First-principles data

Formula, Symmetry, Case, Method, Remark, Result
Y2PtPd5, Pbam, -, HISS, -, density of states N(E) averaged over approximately EF ± 0.4 eV 0.243 states/eV per atom
NiTiO3, R3c, "Sb substituting for Ni, 1 in 8", TPSSh, not the ground state, theoretical largest energy gap near the Fermi level 1.723 eV; theoretical ε(lowest unoccupied) − ε(highest occupied) 0.000 eV; net spin magnetisation per cell 13 μB; largest single-site spin moment (m_max) 1.627 μB
4H hexagonal silver, -, "substitutional Cu (site 2 of 2), 1 in 36", PET-OMat-S (machine-learned potential), -, substitution energy E_sub 0.36 eV
Ta2N, P-31m, "(11-20) surface, 10.5 Å film", r2SCAN+SOC, -, density of states N(E) averaged over approximately EF ± 0.2 eV 0.546 states/eV per atom
CaBi2O4, R-3m, "two-dimensional structure, 2 layers", DFT (LDA), -, electron affinity 2.35 eV
BiSbSi2O7, C2, -, DFT-HSE06, -, "volumetric mass density 5.522 g/cc; avg. NN distance rNN 1.728 Å; a 6.981 Å; lattice parameter b 9.394 Å; c-axis length 4.644 Å; ∠(a, c) of the conventional cell 99.82 degrees"
RuCoGaGe(1 1 0) slab, F-43m, 8.3 Å film, HSEsol, -, density of states N(E) averaged over approximately EF ± 0.2 eV 0.339 states/eV per atom
MgHg4STe4, Imm2, "neutral S on the Te site (site 1 of 4), 50-atom cell, from the pure elements", SCAN+rVV10, doubtful: it includes the strain energy of another functional's geometry, E_form 0.21 eV